First-principles data

| Formula | Space group | System | Method | Result |
|---|---|---|---|---|
| ordered Sn₀.₅Ge₀.₅Bi₂Se₄ | - | ultrathin sheet | r2SCAN | cell length a 4.106 Å; b 7.111 Å; mean distance to the closest neighbouring atom 2.825 Å; thickness between the outermost atoms 10.95 Å; shortest Bi–neighbor distance in the first coordination shell 2.842 Å; maximum first-shell Bi–neighbour separation r_max 3.090 Å |
| Co₃Pt₂Ni₃ | P4̄m2 | under biaxial strain of -1.6% in the (001) plane | LDA | cell length a 3.513 Å; cell parameter along the c axis 7.255 Å; density ρ 13.78 g cm⁻³; mean distance to the closest neighbouring atom 2.484 Å; shortest Co–neighbor distance in the first coordination shell 2.484 Å; maximum first-shell Co–neighbour separation r_max 2.532 Å |
| ordered Sn₀.₅Ge₀.₅ | Fmmm | - | r2SCAN | cell length a 5.442 Å; b 6.032 Å; cell parameter along the c axis 11.39 Å; density ρ 6.801 g cm⁻³; mean distance to the closest neighbouring atom 2.701 Å; shortest Ge–neighbor distance in the first coordination shell 2.580 Å |
| SrPbTiSnO₆ | R3m | under uniaxial strain of -1.5% in the [0001] direction | PBE | cell length a 5.723 Å; cell parameter along the c axis 13.86 Å; density ρ 7.064 g cm⁻³; mean distance to the closest neighbouring atom 2.135 Å; shortest Sr–neighbor distance in the first coordination shell 2.793 Å; maximum first-shell Sr–neighbour separation r_max 2.887 Å |
| ordered In₀.₇₅Ga₀.₂₅Se₀.₇₅S₀.₂₅ | P3m1 | at a pressure of 4 GPa | r2SCAN+D3(BJ) | cell length a 3.815 Å; cell parameter along the c axis 15.83 Å; density ρ 5.686 g cm⁻³; mean distance to the closest neighbouring atom 2.529 Å; shortest Ga–neighbor distance in the first coordination shell 2.464 Å; maximum first-shell Ga–neighbour separation r_max 2.566 Å |
| Hf₉Mo₄Co | P6₃/mmc | - | PBE | cell length a 8.678 Å; cell parameter along the c axis 8.407 Å |
| Co₃Ni₃Cd₂C₂ | P4mm | under biaxial strain of +0.5% in the (110) plane | PBE | cell length a 3.848 Å; cell parameter along the c axis 7.732 Å; density ρ 8.727 g cm⁻³; mean distance to the closest neighbouring atom 2.074 Å; shortest Ni–neighbor distance in the first coordination shell 1.924 Å; maximum first-shell Ni–neighbour separation r_max 1.957 Å |
| SnSi₅C₃Ge₃ | P3m1 | - | PBEsol | cell length a 3.563 Å; cell parameter along the c axis 17.88 Å; density ρ 4.336 g cm⁻³; mean distance to the closest neighbouring atom 2.081 Å |